[GGA-PBEsol] bismuth antimonide (space group No. 186) (remark: doubtful: it includes the strain energy of another functional's geometry): energy relative to the R3m structure = 173.7 meV/atom
[SevenNet-l3i5 (machine-learned potential)] HfWCr2N4 (space group No. 156): volume = 9.8 Å³/atom